crystal	space group	system	functional	density of electronic states g(E) within roughly 0.2 eV on either side of the Fermi level [states/eV per atom]
Hf6NiGa2	P-62m	-1% uniaxial strain parallel to [0001]	LDA	1.055